First-principles data

a freestanding (110)-oriented rutile TiO2 (P42/mnm) film 4 cation layers thick (2×1 supercell, 2 HCl adsorbed on each surface per 38 Å² cell) was studied in LDA on r2SCAN+rVV10 geometries (remark: not checked against measurements; these methods wrongly put other TiO2 phases below rutile), where its total energy minus the energies of bulk rutile (P42/mnm) and isolated HCl at 0 K equals -92.0 meV per cation.